Simulation summary

MVS predicts that Al substituting for Pt (next to 8 Co and 4 Pt) in Fe3Co2Pt7Ni2 in P4/mmm (14.3% Al) has a mean density of states in a window of roughly ±0.4 eV centred on EF of 0.832 states/eV per atom, a spin polarization near EF of -64.13 %, a net magnetic moment of the simulation cell (spin only) of 16.52 Bohr magnetons and a maximum local spin moment of 3.224 Bohr magnetons.
GAM predicts that the Sn_Ga defect in ScZn₂Ga in P4/mmm (1 of 8 replaced) has a mean density of states in a window of roughly ±0.4 eV centred on EF of 0.534 states/eV per atom.
LDA predicts that RhCo in P3m1 has a mean density of states in a window of roughly ±0.4 eV centred on EF of 1.363 states/eV per atom, a spin polarization near EF of -10.46 % and a maximum local spin moment of 1.766 Bohr magnetons.
r2SCAN gives the La_Eu defect in EuIrAl₄Si₂ in P4/mmm (1 of 4 replaced) a mean density of states in a window of roughly ±0.4 eV centred on EF of 0.397 states/eV per atom, a spin polarization near EF of 38.51 %, a net magnetic moment of the simulation cell (spin only) of 20.45 Bohr magnetons and a maximum local spin moment of 6.828 Bohr magnetons.